First-principles data

[PET-OMAD-S (machine-learned potential)] Ge4PbSi2Sn in I-4: transverse sound velocity v_t of the polycrystalline aggregate = 2.264 km/s, θ_D^el = 256.8 K